First-principles data

We ran RPBE on In_1 on Rh(110) (remark: the same calculation in r2SCAN+rVV10 missed its lab check on barriers) and found that its ΔE$_{hop}$, easy direction is 0.272 eV, its E$_{d}$ (hopping, second easiest direction) is 0.798 eV and its exchange-mechanism migration barrier of the adatom at the surface is 0.782 eV.
When *CH$_{3}$CH$_{2}$OH → *CH$_{2}$CH$_{2}$OH + *H on N(CH$_{3}$)$_{2}$*-precovered Mo(110), 4.5 N(CH$_{3}$)$_{2}$* nm⁻² (cell cross-section 1.12 nm^2) is calculated with RPBE//rev-vdW-DF2 (remark: the layer rearranges into a higher form than its reference, and a lower one may exist; the reactant is unbound in this method, so this means little), the E$_{a}$ from the adsorbed reactant is 1.21 eV.
When the elementary step C$_{2}$H$_{6}$_ad → 2 CH$_{3}$_ad on Al-terminated NiAl(100) is calculated with harmonic transition-state theory on optB88-vdW//rev-vdW-DF2 (remark: the same calculation in rev-vdW-DF2 missed its lab check on barriers), the log10 of the forward rate coefficient in s⁻¹ at 200 °C is -8.2, the log10 of the forward rate coefficient in s⁻¹ at 300 °C is -4.6, the log10 of the forward rate coefficient in s⁻¹ at 400 °C is -2.0, the log10 of the reverse rate constant in s⁻¹ at 300 °C, per site at unit coverages is -14.6 and the log₁₀ of the surface reaction probability per collision from the gas phase at 300 °C is -16.2.
When a Br atom (bonded to In; accepting an H bond from O; one of 3 alike) of intact adsorbed InBr3 on SiO$_{2}$(101) (α-cristobalite, single SiOH: 4.9 nm⁻²) (adsorbed at an areal density of 0.61/nm²) is calculated with r²SCAN ΔSCF on r²SCAN+rVV10 geometries (remark: its lab check passed, but had no case like this), the Br 3d5/2 core ionization energy (relative to the vacuum level of the surface with no adsorbate, calibrated using one experimental peak) is 75.13 eV.
We ran r²SCAN ΔSCF on r²SCAN+rVV10 geometries on a B atom (bonded to 3 Cl, and to O of the surface) of intact adsorbed BCl3 on aminated monoclinic HfO$_{2}$(001) (bridging NH$_{2}$: 3.8 nm⁻², bridging OH: 3.8 nm⁻²) (adsorbed at an areal density of 0.95/nm²) (remark: its lab check passed, but had no case like this; the surface is metastable, as it has a lower form) and found that its B 1s core ionization energy (relative to the vacuum level of the surface with no adsorbate, calibrated using one experimental peak) is 197.29 eV.
We ran binary-encounter-Bethe (BEB) theory on G0W0 levels//ωB97X-D3(BJ) on gaseous HNEtMe (name: ethylmethylamine) (remark: not checked against measurements) and found that its total electron impact ionisation cross-section at 70 eV is 11.7 Å², its total electron impact ionisation cross-section at 100 eV is 11.4 Å², its total electron impact ionisation cross-section at 200 eV is 9.05 Å², its total electron impact ionisation cross-section at 500 eV is 5.29 Å² and its total electron impact ionisation cross-section at 1000 eV is 3.20 Å².
We ran non-spin-polarized r²SCAN+rVV10//rev-vdW-DF2 on the reaction cyclo[CH(SiCl)CHCHCHCH]* → (Cp)* + SiCl* on CoSi2(110) (remark: the same calculation in rev-vdW-DF2 missed its lab check; these minima needn't be the lowest) and found that its forward energy barrier measured from the nearest reactant-side minimum along the reaction path is 0.468 eV and its barrier of the reverse reaction from the nearest minimum on the product side of the transition state is 1.190 eV.
We ran PBEsol on one Bi adatom on unpassivated Si(100) with buckled Si–Si dimers in a p(2×2) arrangement (unreacted with the surface) (remark: the same calculation in r2SCAN+rVV10 missed its lab check) and found that its adatom binding energy E$_{b}$, free-atom reference (positive = bound) is 2.88 eV.
We ran r²SCAN+rVV10 on a rutile-type GeO$_{2}$(110) slab with 5.6 HCl per nm² adsorbed on its originally bare surface (1.07 nm^2 surface supercell) (remark: sensitive to the slab's thickness) and found that its mean Bader charge of added Cl bonded to 1 Ge is -0.57 e and its average Cl-Ge distance for added Cl with 1 bonded Ge neighbors is 2.253 angstrom.
We ran PBEsol ΔSCF on r²SCAN+rVV10 geometries on an O atom (in OH; bonded to H, and to 4 Cu of the surface) of the adsorbed product of the step H2O → OH* + H* (H2O dissociates at a bond to H) on Cu(100) (clean surface) (adsorbed at an areal density of 0.99/nm²) (remark: not checked against measurements; the product may have lower forms) and found that its XPS chemical shift of O 1s vs. O bonded to 2 H in H$_{2}$O(g) (adsorbate-free surface work function added) is -3.71 eV.
When Fe on the In site in cubic indium monophosphide in F$\bar{4}$3m (charge -1, spin 2, about D2d symmetry, nucleus: In with 4 P at 2.54 to 2.57 Å, 4.12 Å from the atom with the most spin, mean of 4 alike) is calculated with DD-PBE0 on HSE06 geometries, the site spin magnetisation (Voronoi-cell integration) is 0.016 electrons.
We ran LAK on r²SCAN geometries on the O atom (of those within 4 Å) whose 1s level changes most at an O vacancy (charge 0) in amorphous In-Ga-Zn-O (In:Ga:Zn = 1:4:1) (remark: such values missed their lab check; a learned potential made the glass; some sites may ionize in a larger cell; some sites include a lasting rearrangement of the glass) and found that its average of abs(C_Q) for oxygen-17 over the 3 sites where it is bound to 1 In, 1 Ga and 1 Zn is 4.76 MHz.